Q: What does WC give for NPtTi2 (R-3m)?
A: The near-Fermi-level density of states (DOS, window half-width ≈ 0.2 eV) is 0.589 states/eV per atom and the average vF is 3.390 10⁵ m/s.

Q: What does HSE06 give for Co2P2Zr (P-3m1) (+1% uniaxial deformation along [11-20])?
A: The near-Fermi-level density of states (DOS, window half-width ≈ 0.2 eV) is 0.448 states/eV per atom, the strain energy Es is 0.853 meV/atom and the applied uniaxial stress (σ > 0 for tension) is 2.222 GPa.